1. aqueous cleavage of the Zn-O bond of Zn(OH)(H2O)2-OIn(OH)2(H2O) (a cluster model of an oxide of In, Ga, Zn or Sn, such as IGZO or ITO) by HF with H3O⁺, 3 further explicit waters, etchant at 1 mol/L, its parts already together, a path on which the metal first binds the new group: PBE0-D3(BJ)/SMD//B3LYP-D4 (remark: this method missed its lab check; the metal has fewer neighbors than in many solids, so may react far more easily than its film; the metal may hold too few waters; ωB97M-V's barriers on metals are below measured ones; forms with a further bridge, which can be much lower, were left out) ΔG‡ at 25 °C (maximum rise in G from the reactants or any prior minimum) 27.7 kJ/mol, base-10 logarithm of the per-bond Eyring rate in s⁻¹ at 25 °C and a pre-associated etchant concentration of 1 mol L⁻¹ 7.9